Q: What does HSE06 ΔSCF on r²SCAN+rVV10 geometries give for a surface Al atom (bonded to 3 N and F; 1.8 Å below the adsorbate-free surface's top heavy atom) beside intact adsorbed HNMe2 on AlN(0001) with 0.75 F per top-layer Al atom (adsorbed at a surface density of 1.00 × 10¹⁴ per cm²) (remark: its lab check passed, but had no case like this; the slab has an unscreened polarization field; the slab's own field lowers the top's lines by roughly 0.55 eV against the substrate's; a bond of the surface opens)?
A: The Al 2p3/2 core-level shift with respect to the substrate line is 0.85 eV.

Q: What does HSE06 ΔSCF on r²SCAN+rVV10 geometries give for an Al atom (bonded to 3 C, and to O of the surface) of intact adsorbed AlMe3 on OH/NH-terminated β-Si$_3$N$_4$(0001) with 6.0 OH nm⁻² and 6.0 NH nm⁻² (adsorbed at a surface density of 0.67 × 10¹⁴ per cm²) (remark: not checked against measurements; the surface is metastable, as it has a lower form)?
A: The Al 2p3/2 binding energy shift relative to Al bonded to 3 C in gas-phase trimethylaluminum is -1.48 eV.

Q: What does PBEsol ΔSCF on r²SCAN+rVV10 geometries give for a surface Al atom (bonded to 6 O; 1.6 Å below the adsorbate-free surface's top heavy atom) beside reacted HF (split into F (on Al) and H (on O)) on hydroxylated α-Al$_2$O$_3$(1$\bar{1}$02) (4.1 terminal OH/nm², 4.1 bridging OH/nm²) (adsorbed at a surface density of 0.82 × 10¹⁴ per cm²) (remark: its lab check passed, but had no case like this; other products may be lower)?
A: The Al 2p3/2 core-level shift with respect to the substrate line is 0.24 eV.

Task: estimate the r²SCAN ΔSCF on r²SCAN+rVV10 geometries result for an Al atom (in C2H6Al; bonded to 2 C, and to 3 Ir of the surface) of the adsorbed product of the step AlHMe2 → AlMe2* + H* on bare Ir(111) surface (adsorbed at a surface density of 0.98 × 10¹⁴ per cm²) (remark: not checked against measurements; the product may have lower forms).
Answer: core-level Al 2p3/2 binding-energy shift (relative to Al bonded to H and 2 C in gaseous AlHMe2, after adding the adsorbate-free surface's work function) -1.67 eV, initial-state part of the Al 2p3/2 shift (relative to Al bonded to H and 2 C in gaseous AlHMe2, after adding the adsorbate-free surface's work function) 1.61 eV and final-state (screening) part of the Al 2p3/2 shift (relative to Al bonded to H and 2 C in gaseous AlHMe2, after adding the adsorbate-free surface's work function) -3.28 eV

Q: What does r²SCAN ΔSCF on r²SCAN+rVV10 geometries give for an Al atom (in C2H6Al; bonded to 2 C, and to 2 Al of the surface) of the adsorbed product of the step AlHMe2 → AlMe2* + H* on bare Al(111) surface (adsorbed at a surface density of 0.91 × 10¹⁴ per cm²) (remark: not checked against measurements; the product may have lower forms)?
A: The core-level Al 2p3/2 binding-energy shift (relative to Al bonded to H and 2 C in gaseous AlHMe2, after adding the adsorbate-free surface's work function) is -3.40 eV, the initial-state part of the Al 2p3/2 shift (relative to Al bonded to H and 2 C in gaseous AlHMe2, after adding the adsorbate-free surface's work function) is 0.22 eV and the final-state (screening) part of the Al 2p3/2 shift (relative to Al bonded to H and 2 C in gaseous AlHMe2, after adding the adsorbate-free surface's work function) is -3.62 eV.